DFT results

Formula	Symmetry	Functional	O K-edge XANES first-peak cross section (full core hole) [Mb]	Full-core-hole first-peak position in O 1s XAS [eV]	First inflection point of the O K-edge with a full core hole [eV]	Photon energy of the most intense O 1s NEXAFS resonance with a full core hole [eV]
CoAl2O4	Fd-3m	r²SCAN, with a whole hole	1.642	538.97	531.9	539.0